amorphous InGaZnO4 with a low mass density of 5.24 g cm⁻³, O atom (neighbours Ga at 1.83 Å (which has 4 O), Zn at 1.91 Å (3 O), In at 2.14 Å (6 O)), defect-free, melt-quenched sample 3, broadened by 1 eV, energy scale aligned to the experimental peak of ZnO; LAK with a full core hole on r2SCAN geometries (remark: not checked against measurements; a learned potential made the glass); peak cross-section of the O K-edge absorption (1st of 3 peaks): 1.07 Mb; peak cross-section of the O K-edge absorption (2nd of 3 peaks): 0.71 Mb; peak cross-section of the O K-edge absorption (3rd of 3 peaks): 0.44 Mb